compound & case & functional & remark & reaction energy with the products still adsorbed, referenced to the separated reactants [eV] \\
\hline
amorphous SiO$_2$ surface with an OH density of 4.1 nm⁻² & reaction O-H* + Ru(EtCp)2 → O-Ru(EtCp)* + EtCpH (Ru(EtCp)2 = bis(ethylcyclopentadienyl)ruthenium) at a full inhibitor layer of butanoic acid (bound by nPrCOOH + OH* → C4H7O2* + H2O; 3.4 per nm²), less one molecule per cell,, slab cell with a surface area of 1.45 nm² & HSE06-D3(BJ)//r2SCAN+rVV10 & not checked against measurements; one patch of a glass that a learned potential made; the slab has a lower form & 0.77 \\